{"formula": "indium gallium aluminum arsenide (In3Ga2AlAs6)", "sg": "Cm, monoclinic", "xc": "HSE06+D3(BJ)-ATM", "remark": "doubtful: the step to a band edge, which was taken from another method's bands, may not hold here", "calculated widest gap near the Fermi level [eV]": 0.466, "calculated gap between filled and empty levels [eV]": 0.466}
{"formula": "ordered Zr0.5Ti0.5PtSn", "sg": "R3m, rhombohedral", "xc": "HSE06", "calculated widest gap near the Fermi level [eV]": 1.308, "calculated gap between filled and empty levels [eV]": 1.308}